First-principles data

## substitutional Mg at the Ni site 0.1 Å below the Ni/Si-terminated NiSi(010) surface, axes chosen so that b < a < c
rev-vdW-DF2 results
remark: metastable, as a structure with a displaced host atom lies lower
vertical offset of Mg above the highest atoms of the clean substrate: 0.65 Å
distance of Mg from the ideal lattice position: 0.76 Å
Mg–Ni NN distance: 2.60 Å
Mg–Si NN distance: 2.66 Å
Bader charge on Mg: 1.39 e
largest host-lattice atomic displacement u_max: 0.64 Å